At the SevenNet-l3i5 (machine-learned potential) level, bixbyite-type aluminum(III) oxide shows a lowest optical phonon frequency at Γ (imaginary shown as negative) of 231.2 cm-1. At the DFT-PBEsol level, MoBa3O6 (C2/m, no. 12) (-1% biaxial strain parallel to (010)) shows a lowest optical phonon frequency at Γ (imaginary shown as negative) of 37.60 cm-1, a mean high-frequency relative permittivity of 4.969 and a directionally averaged long-wavelength refractive index of 2.229. At the DFT-PBEsol level, WPtHg (P4/nmm) (on the lattice of WPtAg) shows a lowest optical phonon frequency at Γ (imaginary shown as negative) of 26.46 cm-1. At the DFT-PBEsol level, PbNaSeCl (R3m, no. 160) shows a lowest optical phonon frequency at Γ (imaginary shown as negative) of 73.65 cm-1, a mean high-frequency relative permittivity of 5.840, an orientation-averaged phonon thermal conductivity at 300 K of 0.962 W/(m·K), a κ_lat ⊥ c at 300 K of 1.090 W/(m·K), a κph ∥ c at 300 K of 0.706 W/(m·K) and an average κL at 300 K (isotopically pure) of 0.964 W/(m·K). At the DFT-r2SCAN level, chalcopyrite zinc germanium diarsenide (-3% strain along [100], no Poisson relaxation) shows a lowest optical phonon frequency at Γ (imaginary shown as negative) of 71.83 cm-1. According to PET-OMat-S (machine-learned potential), Al5CoNbTi (P4/mmm, no. 123) has a lowest optical phonon frequency at Γ (imaginary shown as negative) of 82.83 cm-1. At the MACE-MPA-0 (machine-learned potential) level, CdZn2Ti3 (Cmmm, no. 65) shows a lowest optical phonon frequency at Γ (imaginary shown as negative) of 116.0 cm-1. According to DFT-PBEsol, Mg2Zn3O5 (I4/mmm) (+1% biaxial strain in the (001) plane) has a lowest optical phonon frequency at Γ (imaginary shown as negative) of 100.4 cm-1, an orientation-averaged phonon thermal conductivity at 300 K of 10.86 W/(m·K), a κ_lat ⊥ c at 300 K of 11.57 W/(m·K) and an average κL at 300 K (isotopically pure) of 10.98 W/(m·K). At the DFT-r2SCAN level, InTi2 (Cmcm, no. 63) (-2.25% biaxial strain parallel to (001)) shows a lowest optical phonon frequency at Γ (imaginary shown as negative) of 20.34 cm-1. At the DFT-r2SCAN level, SnIr3Ti3Li3Si2 (Imm2, no. 44) shows a lowest optical phonon frequency at Γ (imaginary shown as negative) of 99.26 cm-1. At the DFT-r2SCAN level, PtCo3Ca2 (R-3m, no. 166) shows a lowest optical phonon frequency at Γ (imaginary shown as negative) of 117.4 cm-1. At the DFT-r2SCAN level, L10 CuAu ([110] axis strained uniaxially by +2%) shows a lowest optical phonon frequency at Γ (imaginary shown as negative) of 154.2 cm-1. According to CHGNet 0.3.0 (machine-learned potential), Ni5Al3 (Cmmm) (+2% biaxial strain in the (010) plane) (remark: doubtful: it relaxed to a cell whose proportions differ from the given one's by over 8%) has a lowest optical phonon frequency at Γ (imaginary shown as negative) of 58.35 cm-1. According to DFT-PBEsol, SnPb3MgS5 (R3m, no. 160) has a lowest optical phonon frequency at Γ (imaginary shown as negative) of 35.68 cm-1. At the DFT-PBEsol level, ScCeSi (I4/mmm, no. 139) shows a lowest optical phonon frequency at Γ (imaginary shown as negative) of 66.60 cm-1. According to MACE-MPA-0 (machine-learned potential), Zn2MgTe3 (Cmc21, no. 36) has a lowest optical phonon frequency at Γ (imaginary shown as negative) of 40.67 cm-1.